Simulation summary

| Crystal | Symmetry | System | Method | Remark | Axial hyperfine parameter b of ⁹¹Zr (defined by A∥ = a + 2b) [MHz] |
|---|---|---|---|---|---|
| HfZrO$_4$ | No. 7 | $\mathrm{Ag_{Hf}}$, polar orthorhombic phase, Hf and Zr in alternate (001) planes, charge +1, spin 1, about C1 symmetry, nucleus: Zr with 7 O at 2.02 to 2.26 Å, 4.37 Å from the atom with the most spin | DD-PBE0 on HSE06 geometries | hardly checked against measurements for such a metal; a lower, rearranged state exists; the isotropic part lacks core polarization | -0.38 |
| monoclinic ZrO$_2$ | No. 14 | ($\mathrm{F_{O}}$ + $\mathrm{N_{O}}$) complex, charge -1, spin 1/2, on the O site with 4 Zr at a mean 2.21 Å and the O site with 3 Zr at a mean 2.09 Å, about C1 symmetry, nucleus: Zr with 7 O at 2.06 to 2.30 Å, 5.7 Å from the atom with the most spin | r2SCAN on HSE06 geometries | hardly checked against measurements for such a metal; the orbital term is left out, and may be large; the isotropic part lacks core polarization; in a test radical the isotropic part was over 25% off the all-electron value | 0.55 |